Computed values

Crystal	Space group	Method	Result
monoclinic C7H14O6P2	C2/c	r²SCAN+rVV10	b-axis hole mass mh,b 27 mₑ; hole effective mass along the a axis 31 mₑ
monoclinic NaFe(SO4)2	C2/m	r²SCAN+U	effective mass of holes at 34° to the c-axis 2.0 mₑ; b-axis hole mass mh,b 2.9 mₑ; hole effective mass mh* at 34° from the (100) normal 14 mₑ